First-principles data

formula	symmetry	system	theory	remark	ΔE_f [eV]
Cs2LuAgCl6	Fm-3m	neutral Ag vacancy, 40-atom cell, from the pure elements	PBEsol+D3	doubtful: it includes the strain energy of another functional's geometry	1.2
Hf5C3Si2	C2/m	v_C^{×} (site 2 of 2), 30-atom supercell, referenced to the pure elements	DFT (r2SCAN)	-	3.5
AlAgBaH6	F-43m	Al_i^{×}, 36-atom supercell, referenced to the pure elements	DFT (PBEsol)	-	1.2
ZrHf4S6Se4	P3m1	Zr_Hf^{×} (site 2 of 4), 45-atom supercell, referenced to the pure elements	r2SCAN+D3(BJ)	-	0.0